Computed values

| Formula | Theory | Result |
|---|---|---|
| aluminum nitride (11-20) [P6_3mc] covered by HoTl(110) [Pm-3m] | r2SCAN+rVV10 | shortest distance across 2.27 Å; interface dipole 0.173 eV |
| aluminum arsenate (10-12) [P3_121] covered by beryllium selenide (110) [F-43m], coincidence cell 2 | r2SCAN+rVV10 | shortest distance across 1.50 Å |
| lanthanum oxide (110) [Ia-3] covered by platinum(110) [Fm-3m] | r2SCAN+rVV10 | shortest distance across 2.06 Å; interface dipole 3.13 eV |
| zinc selenide (110) [F-43m] covered by niobium(110) [Im-3m] | r2SCAN+rVV10 | shortest distance across 2.64 Å; interface dipole 0.449 eV |
| aluminum antimonide (110) [F-43m] covered by PtAl(110) [P2_13] | r2SCAN+rVV10 | shortest distance across 2.44 Å; interface dipole 0.467 eV |
| I4/mmm In(110) on F-43m SiGe(110), fit 2 | r2SCAN+rVV10 | shortest distance across 2.63 Å; interface dipole -0.957 eV |
| P6/mmm LaZn5(10-10) on Fm-3m CaO(100), fit 2 | r2SCAN+rVV10 | shortest distance across 2.05 Å; interface dipole 2.35 eV |
| zirconia(11-1) [P2_1/c] covered by titanium trialuminide (101) [I4/mmm] | r2SCAN+rVV10 | shortest distance across 1.82 Å; interface dipole 0.652 eV |
| Fm-3m Pd(111) on P63mc AlN(11-20) | r2SCAN+rVV10 | shortest distance across 2.10 Å; interface dipole 0.701 eV |
| barium zirconate (100) [Pm-3m] covered by ruthenium aluminide (100) [Pm-3m] | r2SCAN+rVV10 | shortest distance across 2.14 Å; interface dipole 0.823 eV |
| titanium dioxide (100) [P4_2/mnm] covered by dimolybdenum nitride (001) [I4_1/amd] | r2SCAN+rVV10 | shortest distance across 2.02 Å; interface dipole -1.71 eV |
| lanthanum indate (100) [Pnma] covered by silver(110) [Fm-3m] | r2SCAN+rVV10 | shortest distance across 2.21 Å; interface dipole 0.0606 eV |
| gallium nitride (10-10) [P6_3mc] covered by CuAl(10-1) [C2/m] | r2SCAN+rVV10 | shortest distance across 1.82 Å; interface dipole -0.0119 eV |
| lithium chloride (100) [Fm-3m] covered by molybdenum disilicide (001) [I4/mmm] | r2SCAN+rVV10 | shortest distance across 3.14 Å; interface dipole 0.235 eV |
| I4/mmm In(101) on Fm-3m K2Te(110), fit 2 | r2SCAN+rVV10 | shortest distance across 3.03 Å; interface dipole 1.22 eV |
| silicon(111) [Fd-3m] covered by indium monoselenide (0001) [P6_3/mmc] | r2SCAN+rVV10 | shortest distance across 2.31 Å |
| P63/mmc Ti2GaN(0001) on 4H SiC(0001)A, fit 2 | r2SCAN+rVV10 | shortest distance across 2.19 Å |
| calcium oxide (100) [Fm-3m] covered by dizirconium silicide (211) [I4/mcm], coincidence cell 2 | r2SCAN+rVV10 | shortest distance across 2.11 Å; interface dipole 2.63 eV |
| tin dioxide (100) [P4_2/mnm] covered by lanthanum bismuthide (100) [Fm-3m], coincidence cell 2 | r2SCAN+rVV10 | shortest distance across 2.25 Å; interface dipole -2.31 eV |
| Fm-3m MgO(100) on P4/nmm AgLaOS(001), fit 2 | r2SCAN+rVV10 | shortest distance across 2.38 Å; interface dipole -1.06 eV |
| indium oxide (110) [Ia-3] covered by titanium monosilicide (110) [Pnma] | r2SCAN+rVV10 | shortest distance across 1.66 Å; interface dipole 0.241 eV |
| NdRhO3(001) [Pnma] covered by aluminum(110) [Fm-3m] | r2SCAN+rVV10 | shortest distance across 1.74 Å; interface dipole -0.169 eV |
| magnesium tantalate (101) [P4_2/mnm] covered by aluminum(111) [Fm-3m], coincidence cell 2 | r2SCAN+rVV10 | shortest distance across 1.83 Å; interface dipole 0.307 eV |
| zinc chloride (100) [Pna2_1] covered by palladium monotelluride (0001) [P6_3/mmc] | r2SCAN+rVV10 | shortest distance across 2.71 Å |